First-principles data

formula & symmetry & case & method & result \\
\hline
rhombohedral Cd1 H6 Pt1 & #148 & - & r2SCAN & softest optical mode frequency at q = 0 (negative if unstable) 25.75 cm^-1 \\
BiRhI6 & C2 & - & SevenNet-l3i5+D3(BJ) (machine-learned potential) & softest optical mode frequency at q = 0 (negative if unstable) 29.80 cm^-1 \\
scheelite-type BaWO4 & #88 & +1.2% shear strain between [110] and [001] & PBEsol & softest optical mode frequency at q = 0 (negative if unstable) 58.59 cm^-1 \\
monoclinic Bi1 O8 Sb1 V2 & #3 & +4.5% biaxial strain in the (100) plane & r2SCAN & softest optical mode frequency at q = 0 (negative if unstable) -73.08 cm^-1; mean electronic dielectric constant ε∞ 4.022; zero-frequency electronic refractive index (directional average) 2.006 \\
Au5InSb & P4/mmm & - & PET-OMat-S (machine-learned potential) & softest optical mode frequency at q = 0 (negative if unstable) 24.90 cm^-1 \\
orthorhombic Ag1 Al1 Te2 & #31 & +1.6% biaxial strain in the (100) plane, other dimensions held & PBEsol & softest optical mode frequency at q = 0 (negative if unstable) 26.55 cm^-1 \\
monoclinic As2Se3 & P21/c & -2% uniaxial strain along [001] & rVV10 & softest optical mode frequency at q = 0 (negative if unstable) 14.17 cm^-1 \\
monoclinic Cu2 Se2 Si1 Sr1 Te2 & #5 & - & PBEsol & softest optical mode frequency at q = 0 (negative if unstable) 44.42 cm^-1 \\
tetragonal Al1 Cu1 Ti2 & #123 & on the lattice of Ti2AlAg & PBEsol & softest optical mode frequency at q = 0 (negative if unstable) 138.7 cm^-1 \\
cubic F4 Si1 & #217 & at 8 GPa & PET-OMat-S+D3(BJ) (machine-learned potential) & softest optical mode frequency at q = 0 (negative if unstable) 219.9 cm^-1 \\
antifluorite Li2Te & Fm-3m & - & rev-vdW-DF2 & softest optical mode frequency at q = 0 (negative if unstable) 247.1 cm^-1 \\
orthorhombic Mo4 Nb1 Si1 & #38 & +2% uniaxial strain along [001] & PBEsol & softest optical mode frequency at q = 0 (negative if unstable) 94.70 cm^-1 \\
orthorhombic Au1 Ba2 Cd3 Ge4 & #21 & - & PET-MAD-S 1.6 (machine-learned potential) & softest optical mode frequency at q = 0 (negative if unstable) 20.94 cm^-1 \\
cubic Cr1 W3 & #225 & - & PBEsol & softest optical mode frequency at q = 0 (negative if unstable) 175.1 cm^-1 \\
hexagonal Ca1 H6 Lu1 Na1 & #174 & - & PET-OMat-S (machine-learned potential) & softest optical mode frequency at q = 0 (negative if unstable) 41.33 cm^-1 \\
cubic C4 V3 Zr1 & #221 & - & HSE06 & softest optical mode frequency at q = 0 (negative if unstable) 188.4 cm^-1 \\